Simulation summary

According to PBEsol, In4AsPSb2 (space group No. 6) has a formation energy referenced to the P3m1 phases of In2AsSb and In2PSb of -0.085 meV per atom.